A substitutional Sb impurity at the Si site (SbSi) (site 2 of 2) in orthorhombic ordered Ti5Ge1.5Si1.5 [Amm2] (1 of 6 replaced) was studied in r2SCAN, where its lattice constant a equals 5.182 Å, its lattice constant b equals 13.10 Å, its lattice constant c equals 7.529 Å, its mean distance from the doped site to its 11 nearest neighbours equals 2.830 Å and its change in volume per atom equals 1.856 %. Ta substituting for Hf (site 2 of 2) in HfTiN2 [P-3m1] (16.7% Ta) was studied in r2SCAN, where its lattice constant a equals 3.096 Å, its lattice constant c equals 15.14 Å, its mean distance from the doped site to its 6 nearest neighbours equals 2.224 Å and its change in volume per atom equals -0.674 %. Within PBEsol, a neutral vacancy on the O sublattice (VO) in trigonal Ti6NO [P-31c] (64-atom supercell, elemental reference states) is found to have a defect formation energy of 6.12 eV. A neutral Ag interstitial in RbAgInCl6 [C2] (27-atom cell) was studied in HISS (remark: doubtful: the average over energy may be far from the value at the Fermi level itself, and can even change the other way), where its density of states within about 0.4 eV of the Fermi level equals 0.359 states/eV per atom. Within r2SCAN, the (11-20) facet of rhombohedral ordered Ba0.8Ca0.2Te [R-3m] (4.8 Å thick film) is found to have an electron affinity of 1.90 eV. Within r2SCAN+SOC, the (100) facet of monoclinic Ag5Pt7 [P2/m] (11.9 Å thick film) is found to have a work function of 5.17 eV. Fe2Pt2Cu3Ni3 [Pm] was studied in r2SCAN (remark: doubtful: it includes the strain energy of another functional's geometry), where its energy of formation equals 0.02 eV/atom. Within MACE-MPA-0 (machine-learned potential), a neutral Mo-on-Ta antisite defect (MoTa) (site 1 of 2) in orthorhombic MoW2Ta2Si10 [Fmm2] (45-atom supercell, elemental reference states) is found to have a defect formation energy of -0.34 eV. Within PET-MAD-S 1.6+D3(BJ) (machine-learned potential), a sheet of InSbSe3 [P3m1] (1 layer) is found to have a cleavage energy of 0.37 J/m2. Within PBEsol, a neutral O interstitial in Pb2CdSeTe2 [P3m1] (24-atom cell, from the pure elements) is found to have a defect formation energy of -0.83 eV. Within HSE06, the (001) surface of Tl2TiCl2Br4 [C2/m] (11.7 Å film) is found to have an electron affinity of 4.54 eV. The (110) facet of orthorhombic V3AsN [Cmcm] (11.7 Å thick film) was studied in r2SCAN, where its mean distance to the nearest neighbour equals 2.036 Å, its distance between the film's outermost nuclei equals 11.11 Å and its shortest distance between two atoms equals 1.850 Å. The neutral K self-interstitial (K(i)) in rhombohedral CdK4Br6 [R-3c] (44-atom supercell, elemental reference states) was studied in LDA (remark: doubtful: it includes the strain energy of another functional's geometry), where its defect formation energy equals -0.36 eV. A substitutional vanadium impurity at the Si site in chalcopyrite CdSiSb2 (1 of 8 replaced) was studied in r2SCAN+D3(BJ)-ATM (remark: doubtful: the moment doesn't fit the electron count, so bands are partly filled on this k-mesh), where its net spin moment of the cell equals 1.25 μB and its largest spin moment on one atom equals 1.854 μB. Within HSE06, a substitutional Pd impurity at the Si site (PdSi) (site 2 of 2) in β-iron disilicide (1 of 16 replaced) is found to have a calculated widest gap near the Fermi level of 0.714 eV and a calculated gap between filled and empty levels of 0.714 eV. Experiment gives FeSi2 (β, Cmce) a band gap of 0.83 eV (single crystal, indirect, p-type, extrapolated to 0 K, exciton binding energy of 12.6 meV assumed, optical absorption). monoclinic Zn3Ni2Hf2 [C2/m] was studied in PET-OMat-S (machine-learned potential), where its shear modulus (Hill average) equals 52.16 GPa, its Young's modulus (Hill average) equals 137.0 GPa, its Poisson's ratio (Hill average) equals 0.314, its longitudinal speed of sound in a polycrystal equals 4.296 km/s, its transverse speed of sound in a polycrystal equals 2.239 km/s and its elastic Debye temperature equals 300.5 K.